monoclinic intermetallic Ta2RhNi8 (space group #12); MACE-MPA-0 (machine-learned potential); shear modulus (Hill average): 89.15 GPa; Young's modulus (Hill average): 235.4 GPa; Poisson's ratio (Hill average): 0.320; longitudinal speed of sound in a polycrystal: 5.435 km/s; transverse speed of sound in a polycrystal: 2.796 km/s; elastic Debye temperature: 403.1 K
tetragonal intermetallic V5RhIn2 (space group #115), +3% [100]/[001] shear strain; PBEsol; computed band gap: 0.00 eV
monoclinic C4H9NO4Se (space group #7), at 3 GPa; r²SCAN+D3(BJ); volume: 8.5 Å³ per atom
trigonal BaAt2 (space group #164); HSE06+D3; bulk modulus: 8 GPa